Computed values

Cu2AsO4 in I41/amd, neutral Cu_As center, 28-atom cell, from the pure elements by HSE06 hybrid DFT (remark: doubtful: it includes the strain energy of another functional's geometry) -> energy of formation 0.81 eV
La2RhAl4Ge2 in C2/m, neutral H_i center, 36-atom cell, from the pure elements by r2SCAN meta-GGA -> energy of formation -0.67 eV
TiNi2Al in P63/mmc, neutral Ni_Ti center, 32-atom cell, from the pure elements by HSE06 hybrid DFT (remark: doubtful: it includes the strain energy of another functional's geometry) -> energy of formation 2.21 eV
Yb2FeS4 in Fd-3m, neutral V_Fe center, 28-atom cell, from the pure elements by MACE-MPA-0 (machine-learned potential) -> energy of formation 4.28 eV
HfZr4Se7Te3 in P3m1, neutral Zr vacancy (site 4 of 4), 45-atom cell, from the pure elements by MS1 (remark: doubtful: it includes the strain energy of another functional's geometry) -> energy of formation 7.67 eV
Sn6GeSi5 in P3m1, neutral V_Sn center (site 3 of 6), 36-atom cell, from the pure elements by SevenNet-0 (machine-learned potential) -> energy of formation -0.07 eV
SrAuSi in P63/mmc, neutral Si_Au center, 24-atom cell, from the pure elements by HSE06 hybrid DFT (remark: doubtful: it includes the strain energy of another functional's geometry) -> energy of formation -0.31 eV
ordered Ba0.875Ca0.125 in Fm-3m, neutral V_Ba center (next to 10 Ba and 2 Ca), 32-atom cell, Ba-rich by vdW-DF2 (remark: doubtful: it includes the strain energy of another functional's geometry) -> energy of formation 0.94 eV
La2Co3RuGe4 in P-4m2, neutral V_Co center (site 2 of 3), 30-atom cell, from the pure elements by r²SCAN+rVV10 (remark: doubtful: it includes the strain energy of another functional's geometry) -> energy of formation 0.77 eV
Tl2Sn2S3 in C2/c, neutral V_Sn center, 28-atom cell, from the pure elements by MACE-MPA-0 (machine-learned potential) -> energy of formation 1.36 eV
TiAgF6 in P-1, neutral O_i center, 32-atom cell, from the pure elements by r2SCAN meta-GGA -> energy of formation 2.30 eV
RuSn in Pm-3m, neutral V_Sn center, 32-atom cell, Sn-rich by HSE06 hybrid DFT (remark: doubtful: it includes the strain energy of another functional's geometry) -> energy of formation 1.29 eV
ordered W0.75Mo0.25 in C2/m, neutral V_W center (site 2 of 3), 32-atom cell, Mo-rich by HSE06 hybrid DFT (remark: doubtful: it includes the strain energy of another functional's geometry) -> energy of formation 4.07 eV
BeHg3S4 in Cm, neutral V_S center (site 4 of 4), 32-atom cell, from the pure elements by DFT (PBEsol) -> energy of formation 0.90 eV
Nb2MoGa2 in P4/mbm, neutral H_i center, 30-atom cell, from the pure elements by DFT-LDA (remark: doubtful: it includes the strain energy of another functional's geometry) -> energy of formation -0.79 eV
Y4Co3Zn in Pmm2, neutral Zn_Co center (site 2 of 3), 32-atom cell, from the pure elements by DFT (PBEsol) (remark: doubtful: it relaxed to a cell whose proportions differ from the given one's by over 8%) -> energy of formation -0.31 eV
BaYCu2Ge2 in P-3m1, neutral O interstitial, 24-atom cell, from the pure elements by optB88-vdW (remark: doubtful: it includes the strain energy of another functional's geometry) -> energy of formation -3.87 eV
MgRuSi4 in Fmmm, neutral Si_Ru center, 24-atom cell, from the pure elements by r2SCAN meta-GGA -> energy of formation 5.76 eV
Sr2MgGa3Sn4 in C222, neutral V_Sn center (site 3 of 3), 30-atom cell, from the pure elements by r2SCAN meta-GGA -> energy of formation 0.60 eV
PtNiCuAl3 in P3m1, neutral Cu_Pt center, 36-atom cell, from the pure elements by DFT-LDA (remark: doubtful: it includes the strain energy of another functional's geometry) -> energy of formation 1.83 eV
La2MoO6 in P21/c, neutral La interstitial, 36-atom cell, from the pure elements by DFT (PBEsol) (remark: doubtful: the cell isn't fully relaxed) -> energy of formation -2.82 eV
Bi₂Au₃KRb₂ in R-3m, neutral antisite rubidium on the potassium sublattice, 32-atom cell, from the pure elements by GAM (remark: doubtful: it includes the strain energy of another functional's geometry) -> energy of formation -0.05 eV
Mg5Pt6Ni in Immm, neutral B_i center, 36-atom cell, from the pure elements by BLYP (remark: doubtful: it includes the strain energy of another functional's geometry) -> energy of formation 0.32 eV
Pb3CdSn3Te7 in P1, neutral Pb_Te center (site 4 of 7), 28-atom cell, from the pure elements by r2SCAN meta-GGA (remark: doubtful: the cells may differ in a second way, such as a distortion that only some of them made, so their differences needn't come from the stated change) -> energy of formation 1.95 eV